DFT results

Ti₄W₃Al (No. 47)
functional: MACE-MPA-0 (machine-learned potential)
lowest ω_opt(Γ) (< 0 if imaginary): 69.10 cm-1

FeCoNi₂ (No. 123), +2% biaxial strain in the (001) plane
functional: MEAM (force field)
lowest ω_opt(Γ) (< 0 if imaginary): 181.7 cm-1

Ti₂NbAl₃ (No. 187)
functional: MACE-MPA-0 (machine-learned potential)
lowest ω_opt(Γ) (< 0 if imaginary): 86.11 cm-1

GeS2 (Ibam)
functional: DFT-LDA
lowest ω_opt(Γ) (< 0 if imaginary): 83.16 cm-1

zirconium ditelluride (ZrTe₂) (No. 227)
functional: MACE-MPA-0 (machine-learned potential)
lowest ω_opt(Γ) (< 0 if imaginary): 43.45 cm-1

gamma-silicon nitride, +1% biaxial strain in the (111) plane
functional: r2SCAN meta-GGA
lowest ω_opt(Γ) (< 0 if imaginary): 311.9 cm-1

AgHS (No. 39), +0.75% biaxial strain in the (100) plane
functional: r²SCAN+D3(BJ)
lowest ω_opt(Γ) (< 0 if imaginary): 48.13 cm-1

Sn2CGe (P63mc), -2.4% biaxial strain in the (10-10) plane
functional: PET-OMat-S (machine-learned potential)
lowest ω_opt(Γ) (< 0 if imaginary): 37.15 cm-1

W3Mo3Rh2 (P-4m2)
functional: PET-OMat-S (machine-learned potential)
lowest ω_opt(Γ) (< 0 if imaginary): 92.75 cm-1

GaAl3N3As (Cm), at 2 GPa
functional: r2SCAN meta-GGA
lowest ω_opt(Γ) (< 0 if imaginary): 111.3 cm-1

In₆P₃SbAs₂ (No. 8)
functional: r2SCAN meta-GGA
lowest ω_opt(Γ) (< 0 if imaginary): 36.44 cm-1

In3GaAs4 (P-4m2)
functional: AM05
lowest ω_opt(Γ) (< 0 if imaginary): 48.83 cm-1

B2 AuMg, +1.5% biaxial strain in the (001) plane
functional: SOGGA
lowest ω_opt(Γ) (< 0 if imaginary): 209.0 cm-1

IrRhZnGa (No. 216), -1.5% biaxial strain in the (110) plane
functional: MACE-MPA-0 (machine-learned potential)
lowest ω_opt(Γ) (< 0 if imaginary): 157.6 cm-1

AlAsSe₃ (No. 12)
functional: r²SCAN+D3(BJ)
lowest ω_opt(Γ) (< 0 if imaginary): 39.46 cm-1

SnGe₃Si₈ (No. 156)
functional: DFT (PBEsol)
lowest ω_opt(Γ) (< 0 if imaginary): 46.58 cm-1